Task: estimate the PBEsol ΔSCF on r2SCAN+rVV10 geometries result for a C atom (in a molecule with no bond to the surface; bonded to 2 F and 2 C; one of 4 alike) of intact adsorbed octafluorocyclobutane on bare amorphous InGaZnO4 (coverage 0.86 per nm²) (remark: its lab check passed, but had no case like this; one small patch, and a learned potential made the glass).
Answer: binding energy E$_b$ of the carbon 1s level with respect to the vacuum level of the surface without adsorbates (calibrated to one measured line) 296.16 eV

Q: What does r2SCAN on HSE06 geometries give for a C–Sr defect pair (CO–SrHf) in ZrHfO$_4$ [Pc] (polar orthorhombic phase, Hf and Zr in alternate (001) planes, charge +1, spin 1/2, on the O site with 2 Hf and 2 Zr at a mean 2.19 Å, about C1 symmetry, nucleus: C with 2 O at 1.38 to 1.39 Å, 1 Zr at 2.28 Å and 2 Hf at 2.36 to 2.75 Å, part of the defect and with the most spin) (remark: this charge is never the stable one)?
A: The Voronoi spin population of the atom is 0.560 electrons.

Q: What does rev-vdW-DF2 give for an ordered monolayer of the phosphonic acid C6H7O3P (R-PO(OH)2 → RPO3* + H2, R = phenyl) on adsorbate-free Ag(111) surface (coverage 3.47 molecules nm⁻², 1 per surface cell) (remark: this kind of calculation missed its lab check)?
A: The SAM thickness (uncoated surface's top atom to molecules' top atom, H atoms excluded) is 7.1 Å.

Task: estimate the hybrid DFT (HSE06) result for a P–O defect pair (P$_\text{C}$–O$_\text{i}$) in 4H-SiC (4H polytype, charge 0, spin 1/2, on the quasi-cubic site of C, about C1 symmetry, nucleus: C with 4 Si at 1.87 to 1.89 Å, 4.44 Å from the atom with the most spin) (remark: this charge is never the stable one; probably depends on the cell's size; sensitive to the k-mesh).
Answer: carbon-13 contact hyperfine coupling 38.8 MHz, ¹³C anisotropic hyperfine parameter b (A∥ = a + 2b) 0.57 MHz, Voronoi spin population of the atom 0.012 electrons, l = 0 projected spin population in the atom's PAW sphere 0.005 electrons and N$_p$↑ − N$_p$↓ in the atom's PAW sphere 0.003 electrons

Task: estimate the r2SCAN+rVV10 result for the short-circuited V/PbZr$_{0.5}$Ti$_{0.5}$O$_3$/V heterostructure (tetragonal P4mm film, all layers (001)-oriented) (16 cation planes thick, ending in (Zr,Ti)O2 below and PbO above, ordered alloy, bcc V strained to fit the film, single domain, polarized toward the top interface, at the interface that the polarization points toward) (remark: not checked against measurements; the electrode is strained by up to 5.3%).
Answer: areal density of O(film)–V(electrode) contacts 3.1 per nm², minimum distance between O in the film and V in the electrode 1.96 Å, interatomic distance averaged over O(film)···V(electrode) contacts 1.96 Å, areal density of Pb(film)–V(electrode) contacts 18.9 per nm², minimum distance between Pb in the film and V in the electrode 2.69 Å and interatomic distance averaged over Pb(film)···V(electrode) contacts 3.05 Å

Q: What does hybrid DFT (HSE06) give for substitutional B at the C site near the interface between SiO$_2$ and the polar faces of 4H-SiC (in 4H-SiC at a depth of 1.3 Å from its Si-face (0001) interface with SiO$_2$ (no. 1), 4 Si in the site's first shell) (remark: one site in one model; one charge is only metastable; includes a wider rearrangement of the stack; this method missed its lab check; includes rebonding)?
A: The optical transition level for charge +1 → 0 above E$_V$ of 4H-SiC is 2.32 eV, the energy gained by relaxing the defect in charge state 0 from the geometry of charge state +1 is 3.16 eV and the ΔQ (+1/0) is 14.3 amu^½ Å.

Q: What does ωB97X-D3(BJ) give for the metathesis reaction WHF$_5$ + SiH$_4$ → WH$_2$F$_4$ + SiH$_3$F in the gas phase?
A: The ΔS‡(298 K, 1 bar) relative to separated reactants on the singlet surface is -156.9 J/(mol K) and the ZPE(TS) − ΣZPE(isolated reactants) for the singlet path is 11.3 kJ/mol.

Task: estimate the HISS result for a near-interfacial O_i defect in the Al$_2$O$_3$-on-4H-SiC(0001) structure (5.0 Å into the 4H-SiC from interface 2, the C face, (000-1), of 4H-SiC against Al2O3, bonded to 1 C + 2 Si at charge +2, bonded to 3 Si at charge -2, Fermi level at the VBM of 4H-SiC, against O2 molecules) (remark: one site in one model; involves a charge that breaks a bond of the interface's own; not checked against measurements).
Answer: ΔH$_f$ (q = -1) 3.27 eV

Q: What does hybrid DFT (HSE06) give for substitutional Co on the Hf site (CoHf) in 1T-HfS$_2$ (using elemental reference phases for the atomic chemical potentials) (remark: a hybrid suits this metal reservoir poorly; not checked against measurements)?
A: The defect formation energy at mid-gap is 4.71 eV, the preferred defect charge q with the electron chemical potential at mid-gap is -2 e, the formation energy at the VBM for charge state 0 is 5.47 eV, the formation energy at the VBM for charge state -1 is 5.86 eV and the formation energy at the VBM for charge state -2 is 6.57 eV.

Q: What does RPBE ΔSCF on r2SCAN+rVV10 geometries give for a surface Cu atom (bonded to 11 Cu, and to Zn of the adsorbate; 1.1 Å below the adsorbate-free surface's top heavy atom) beside the adsorbed product of the step ZnEt2 → ZnEt* + Et* on bare Cu(110) slab (θ = 0.93 nm⁻²) (remark: its lab check passed, but had no case like this; the product may have lower forms)?
A: The binding energy of the Cu 2p3/2 photoemission line (zero at the Fermi level, calibrated using one measured line) is 932.88 eV and the copper 2p3/2 core-electron binding energy shift (ΔCEBE) from the same level in the substrate is 0.07 eV.

Task: estimate the harmonic transition-state theory on optB88-vdW//rev-vdW-DF2 result for the reaction Al(C2H5)(hfac)* → Al(C2H5)* + hfac* on Al/Cu-terminated θ-CuAl2(101) (hfac: hexafluoroacetylacetonate) (remark: the same calculation in rev-vdW-DF2 missed its lab check on barriers; the surface itself rearranges).
Answer: decadic logarithm of the forward rate coefficient in s⁻¹ at 200 °C -1.7, decadic logarithm of the forward rate coefficient in s⁻¹ at 300 °C 1.0, decadic logarithm of the forward rate coefficient in s⁻¹ at 400 °C 2.9 and common logarithm of the rate constant of the back reaction in s⁻¹ per site, at 300 °C and unit coverages 9.8

Task: estimate the HSE06-D3(BJ)//r2SCAN+rVV10 result for the reaction O-InMe2* + H2O → O-InMe(OH)* + CH4 (co-reactant's ligand exchange; following O-H* + InMe3 → O-InMe2* + CH4; the grafted In is bonded to one O and one OH of the surface) on hydroxylated monoclinic HfO$_2$($\bar{1}$11), with 2.3 terminal OH and 2.3 bridging OH per nm² (slab area 1.31 nm² per cell).
Answer: E$_{LUMO}$ − E$_{vac}$ of the slab after reaction, with any gaseous byproduct removed -1.34 eV

Task: estimate the r2SCAN on HSE06 geometries result for a C–Cu defect pair (C$_\text{O}$–Cu$_\text{i}$) in alpha-quartz SiO$_2$ (charge +2, spin 1/2, about C1 symmetry, nucleus: Cu with 2 O at 1.86 to 1.89 Å and 1 C at 2.11 Å, part of the defect, 2.11 Å from the atom with the most spin) (remark: transition-metal guests' couplings missed their lab check; may be spin-contaminated; much of the isotropic part may be the PAW potential's error; the orbital term is left out, and may be large).
Answer: isotropic ⁶³Cu HFCC 85.1 MHz

Task: estimate the HSE06 on r2SCAN geometries result for an O atom (bonded to 1 In and 2 Ga at 1.87 to 2.14 Å) in amorphous In-Ga oxide (In:Ga = 1:1) (defect-free, quenched sample 7) (remark: such values missed their lab check; a learned potential made the glass).
Answer: ¹⁷O quadrupole coupling constant (C_Q) 3.96 MHz

Q: What does ωB97X-D3(BJ) give for gaseous Sn(CH3C(O)O)Cl?
A: The total dipole moment is 2.94 D.

Q: What does hybrid DFT (HSE06) give for a Ga–Cu defect pair (Ga$_\text{Al}$–Cu$_\text{i}$) in sapphire (Al$_2$O$_3$) (charge 0, spin 1/2, about C3 symmetry, nucleus: Cu with 1 Ga at 2.10 Å, 6 O at 2.12 to 2.17 Å and 1 Al at 2.28 Å, part of the defect, 2.1 Å from the atom with the most spin) (remark: not checked against measurements; this charge is never the stable one)?
A: The ⁶³Cu quadrupole coupling constant C$_Q$ is -7.57 MHz and the η$_{EFG}$ is 0.00.

Task: estimate the rev-vdW-DF2 result for SiH4 adsorbed on Ni-terminated δ-Ni2Si(100) (axes b < a < c) precovered with 2.9 CH2CHCH2 per nm² (1.05 nm² cell) (remark: this method missed its lab check on clean surfaces; the layer rearranges into a higher form than its reference, and a lower one may exist).
Answer: adsorption energy ΔE$_{ads}$ (exothermic negative) -1.27 eV and coverage-induced change in adsorption energy from the clean surface (positive if weaker) 0.43 eV

Q: What does HSE06 on r2SCAN geometries give for a Ga atom (bonded to 4 O; 3.80 Å from the defect) at an O vacancy holding two H (charge 0; as two H on metals; the missing O was bonded to 2 Ga and 1 Zn; nearest metals Ga at 1.8 Å, Ga at 1.9 Å, Zn at 2.4 Å, Zn at 2.6 Å and Ga at 3.4 Å) in amorphous Ga-Zn oxide (Ga:Zn = 1:1) (remark: such values missed their lab check; a learned potential made the glass; includes a lasting rearrangement of the glass; the sign means little, as η is near 1)?
A: The ⁷¹Ga quadrupolar coupling constant C_Q is -10.1 MHz.

Task: estimate the r2SCAN+rVV10 result for the reaction Zn-O + CH3OH → Zn-OCH3 + H-O of one molecule with one Zn-O bond in Zn$_2$SiO$_4$ (amorphous) (initial state, molecule next to a typical 1.97 Å bond, attacked Zn [4 O], leaving O [1 Si, 2 Zn, 117° and 130° to the bond]) (remark: a learned potential made the glass; other bonds change too).
Answer: Bader charge on the attacked Zn atom 1.37 e, Bader charge on the leaving O atom -1.46 e, AIM charge on the oxygen atom from the reactant molecule -1.25 e and net Bader charge on the transferring H 0.66 e

Task: estimate the r2SCAN+rVV10 result for the etch step *YF2 + HCl(g) → *YF2-Cl + H (on 1 O) (HCl splitting its H-Cl bond) on bixbyite-structure Y$_2$O$_3$(111) after fluorination, 9.3 F·nm⁻² (r(Y–O) 2.20, 2.22, 2.28 and 2.33 Å, r(Y–F) 2.29 and 2.38 Å in the initial state, 1.94 nm² cell) (remark: one edge is a state of the slab's back; the surface has many forms, and lower ones may exist).
Answer: highest occupied level of the slab relative to the vacuum level before reaction -5.62 eV and lowest unoccupied level of the slab relative to the vacuum level before reaction -2.05 eV

Q: What does DD-r2SCAN give for substitutional Tc on the Ti site (TcTi) in tetragonal TiSrO$_3$ [I4/mcm] (total spin moment of 3 μB in the 0 charge state and 2 μB in the -1 charge state) (remark: depends on the cell's size; may include a distortion of the host itself; from an extrapolated curve; such barriers missed their lab check, and real ones can be far lower)?
A: The classical activation energy for electron capture at charge 0, from the CC diagram is 0.06 eV and the electron capture barrier from Marcus theory (initial charge state 0) is 0.06 eV.

Task: estimate the HISS result for an In vacancy near the HfO$_2$/InAs(001) interface with In termination (6.7 Å into the InAs from interface 2, the lower cation-terminated (001) face of InAs against HfO2, at a site bonded to 4 As) (remark: one site in one model; one charge is only metastable; the same calculation in HSE06 missed its lab check).
Answer: -2/-3 trap level above the InAs valence band edge 0.80 eV

Q: What does harmonic transition-state theory on RPBE//rev-vdW-DF2 give for the reaction Al(CH3)3* → Al(CH3)2* + CH3* on Rh(211) precovered with 1.7 hfac per nm² (1.78 nm² cell, hfac: hexafluoroacetylacetonate) (remark: the layer has a lower arrangement that the search missed; the layer rearranges into a higher form than its reference, and a lower one may exist; the search may have missed a lower arrangement of the layer; may be too fast, as any rise to the separated fragments isn't counted)?
A: The log₁₀ of the reaction probability per gas-surface collision at 300 °C, without blocking by the layer is -15.5.

Q: What does PBE0-D3(BJ)/SMD//B3LYP-D4 with no outer waters give for the aqueous conversion of [Ge(C2H2O3)(OH)3]⁻ (trigonal bipyramidal, singlet, ligand bound by 1 alcohol O and 1 carboxyl O) to [Ge(C2H3O3)(OH)4]⁻ (trigonal bipyramidal, singlet, ligand bound by 1 carboxyl O, protonated at alcohol O) (balanced by liquid water; ligand, in any protonation state: glycolate) (remark: not checked against measurements)?
A: The standard free energy change ΔG° at 25 °C is 27.7 kJ/mol.

Task: estimate the DFT (r2SCAN) result for planar-constrained hexagonal h-Al$_{0.67}$Sc$_{0.33}$N with 2.08% of the cations replaced by Ca and 2.08% by Ti (stress-free, Al$_{30}$Sc$_{16}$TiCaN$_{48}$ SQS supercell, one configuration) (remark: the same calculation in HSE06 missed its lab check).
Answer: calculated band gap (counting any defect levels) 1.82 eV

Task: estimate the harmonic transition-state theory on rev-vdW-DF2 result for the reaction Al(CH3)3Cl* → Al(CH3)2Cl* + CH3* on Ru(0001) (remark: this method missed its lab check on barriers; a bond is so stretched that an adsorbate may be little more than its pieces).
Answer: decadic logarithm of the forward rate coefficient in s⁻¹ at 200 °C 11.5, decadic logarithm of the forward rate coefficient in s⁻¹ at 300 °C 11.7 and decadic logarithm of the forward rate coefficient in s⁻¹ at 400 °C 11.9

Q: What does r2SCAN+rVV10 give for GaN(0001), with three F for every four top Ga atoms, after adsorbing 5.7 HF per nm² (1.05 nm² cell) (remark: a rebuilt layer, which a real surface needn't reach; from a provisional projection; the polar slab has an unscreened field)?
A: The average ICOHP per intact back bond to F or N prior to modification, for surface Ga subsequently coordinated by 1 added F is -5.33 eV and the ICOHP averaged over the intact back bonds from surface Ga carrying 1 added F to its F and N neighbors, after modification is -5.16 eV.

Q: What does r2SCAN+rVV10 on rescaled r2SCAN geometries give for an I interstitial (I$_\text{i}$) in Al$_2$Pt [Fm$\bar{3}$m] (I on the Pt site with the host atom pushed off it, p(HI) = p(H$_2$) = 1 bar, assuming no compound formation) (remark: not checked against measurements; the lowest interstitial has a host atom off its site, which may take a high barrier to reach; in the undisturbed crystal it would dissolve less, bind to vacancies much more strongly and perhaps move faster)?
A: The log10 of the iodine solubility (atoms per host atom) at 100 °C is -33.6, the log10 of the iodine solubility (atoms per host atom) at 400 °C is -20.7 and the log10 of the iodine solubility (atoms per host atom) at 800 °C is -14.6.

Q: What does r2SCAN+rVV10 give for the reaction Si-O + CH3OH → Si-OCH3 + H-O of one molecule with one Si-O bond in borophosphosilicate glass with three B and two P to 14 Si (modelled as Si28B6P4O75) (at one 1.66 Å bond picked for a low transition state, with the attacked Si bonded to 4 O, and the leaving O to 1 P and 1 Si at an angle of 123° to the bond) (remark: barely checked against measurements; the glass is a bond-switching model; other bonds change too; probably about 0.2 eV too low, to judge by coupled cluster on molecules; a higher saddle may lie on the way)?
A: The activation barrier ΔE‡ referenced to the molecule's most stable precursor state at the bond is 0.64 eV.

Q: What does DFT-PBEsol give for the band of the S-H stretch of weakly hydrogen-bonded SH2 bonded to Zn (the lower in wavenumber of 2 such; one mode per cell) at the reacting site after the step S-H* + MoO2Cl2 → S-MoO2Cl* + HCl on zincblende ZnS(110) surface with one H$_2$S adsorbed per surface Zn atom and 1/3 of the molecules dissociated to SH + H (supercell cross-section 1.2 nm²) (remark: the product may have lower forms)?
A: The vibrational frequency in the harmonic approximation is 2138 cm^-1.

Task: estimate the rev-vdW-DF2 result for NiCp(NO) adsorbed on Ni/Si-terminated NiSi(111) precovered with 2.6 N(CH3)2 per nm² (1.16 nm² cell) (remark: the layer rearranges into a higher form than its reference, and a lower one may exist; an adsorbed state may be short-lived).
Answer: intramolecular Ni–N bond length of the adsorbed species 1.91 Å and intramolecular N–O bond length of the adsorbed species 1.49 Å

Q: What does HSE06 on r2SCAN geometries give for an O atom (bonded to 1 In and 3 Ga; 3.68 Å from the defect) at interstitial H (charge +1; as a hydroxyl; nearest metals Ga at 2.4 Å, In at 2.8 Å, Ga at 2.8 Å, Ga at 3.0 Å and In at 3.1 Å) in amorphous InGaZnO_x (In/Ga/Zn molar ratio 1/4/1) (remark: such values missed their lab check; a learned potential made the glass)?
A: The ¹⁷O quadrupole coupling constant (C_Q) is 3.20 MHz.